Computed values

| Formula | Space group | Case | Functional | Result |
|---|---|---|---|---|
| NaLiCd2F6 | R3 | - | r²SCAN | effective mass of electrons 0.53 m_e |
| Na3Y2PuO6 | C2/m | - | HSE | calculated VBM–CBM gap 2.95 eV |
| Ca5Ag4Zn | P4/mmm | - | r²SCAN | stiffness matrix element C11 54.4 GPa; stiffness matrix element C12 34.2 GPa; stiffness matrix element C13 30.2 GPa; stiffness matrix element C33 58.0 GPa; stiffness matrix element C44 16.0 GPa; stiffness matrix element C66 22.1 GPa |
| LaMnNi3Al | P-6m2 | - | r²SCAN | Vzz(Al) -2.16 ×10²¹ V/m²; EFG asymmetry (Al) 0.00; abs(CQ) for Al 7.66 MHz; highest nuclear quadrupole resonance frequency of aluminum 2.30 MHz |
| MgCu2Ga | Fm-3m | - | r²SCAN | formation energy -0.14 eV atom⁻¹ |
| Sc3CuGe3 | C2/m | - | r²SCAN | stiffness matrix element C46 3.3 GPa |
| MoMn2GaN | P4/mmm | - | r²SCAN | shear modulus G 84.2 GPa; Young's modulus 215 GPa; Poisson ratio (ν) 0.28; mass per unit volume 7.59 g/cm3; bulk modulus 157 GPa; elastic anisotropy (universal index) 0.31 |
| CuC10N2H6I4Cl2 | P-1 | - | r2SCAN+rVV10 | stiffness matrix element C24 4.3 GPa; stiffness matrix element C25 -1.3 GPa; stiffness matrix element C26 -0.7 GPa; stiffness matrix element C34 3.1 GPa; stiffness matrix element C35 -6.0 GPa; stiffness matrix element C36 -3.6 GPa |
| Ba3Ag2Zn | Pnma | - | r²SCAN | average volume of barium atoms by Bader partitioning 35.6 Å³; average volume of silver atoms by Bader partitioning 42.7 Å³; average volume of zinc atoms by Bader partitioning 28.6 Å³ |
| Ti7V6 | R-3m | - | r²SCAN | logarithmic volume derivative of the magnetic moment 6.64; bulk modulus 121 GPa |
| Sc4RuIr2 | R-3m | Mössbauer hyperfine parameters of 193Ir | r²SCAN | δIS (Ir, rel. to Ir metal) 2.36 mm/s |
| ScMoMn | Imma | - | r²SCAN | maximum local spin magnetic moment μ_spin within a sphere 2.85 Bohr magnetons; energy of the lowest competing magnetic order relative to the lowest altermagnetic order -106 meV per magnetic atom |
| SrBiS3 | P212121 | - | r2SCAN+rVV10 | formation energy -1.25 eV atom⁻¹ |
| rubidium pentafluoroantimonate (Rb2SbF5) | Cmcm | - | r²SCAN | bulk modulus divided by modulus of rigidity 1.82; longitudinal sound velocity 3.12 km/s; transverse speed of sound 1.76 km/s; average speed of sound 1.95 km/s; TD 219 K; amorphous limit of the lattice thermal conductivity 0.53 W/(m K) |
| La2Mg12Ag5 | R-3m | - | r²SCAN | ratio of absorption cross-section to particle volume for a small sphere suspended in water at wavelengths of 400 to 700 nm 20 μm²/μm³; ratio of absorption cross-section to particle volume for a small sphere suspended in water at wavelengths of 700 to 1350 nm 4.4 μm²/μm³ |
| NH4PO2F2 | Pnma | - | r2SCAN+rVV10 | hole effective mass along the b axis 7.7 m_e; c-axis hole effective mass 9.9 m_e |
| VRh3 | P6_3/mmc | - | r²SCAN | average partial charge on vanadium by Bader partitioning 1.28 e; average partial charge on rhodium by Bader partitioning -0.43 e |
| AcBrClF | R3m | - | r2SCAN+rVV10 | distance to the convex hull 30 meV/atom; cohesive energy per atom 5.18 eV atom⁻¹; mass per unit volume 5.57 g/cm3; spin-orbit-corrected formation energy per atom -3.297 eV atom⁻¹ |
| Ca4GeI4 | C2/m | - | r2SCAN+rVV10 | formation energy -1.50 eV atom⁻¹ |
| AuTeSe | P3m1 | - | r2SCAN+rVV10 | ratio of absorption cross-section to particle volume for a small sphere suspended in water at wavelengths of 400 to 700 nm 15 μm²/μm³; ratio of absorption cross-section to particle volume for a small sphere suspended in water at wavelengths of 700 to 1350 nm 1.4 μm²/μm³ |
| Ti3Rh4In | R-3m | - | r²SCAN | ratio of absorption cross-section to particle volume for a small sphere suspended in water at wavelengths of 400 to 700 nm 8.8 μm²/μm³; ratio of absorption cross-section to particle volume for a small sphere suspended in water at wavelengths of 700 to 1350 nm 5.3 μm²/μm³ |
| Sr3CaY3Se8 | R-3m | - | r2SCAN+rVV10 | formation energy -2.25 eV atom⁻¹ |
| RbPrSiTe4 | P2_1/m | - | r2SCAN+rVV10 shifted to the HSE06 gap | refractive index (589 nm, 31° from c) 2.75; refractive index n at 13° from [100] (λ = 589 nm) 3.07; refractive index n along [010] at λ = 589 nm 3.10 |
| Sr8In2Sn | Immm | - | r²SCAN | formation energy -0.36 eV atom⁻¹ |